2H beta-GaSe by r2SCAN+rVV10 => electron density-of-states effective mass 0.60 m_0, lightest principal electron mass 0.29 m_0, m*_e along the heaviest axis 0.45 m_0, energy separation to the next conduction band at the CBM 0.84 eV, DOS effective mass m_d* for holes 0.73 m_0, effective hole mass m_h* along the direction of smallest mass 0.15 m_0 [observed: electron mass = 0.5 m_e (hexagonal, in the basal plane), hole mass = 0.8 m_e (hexagonal, in the basal plane)]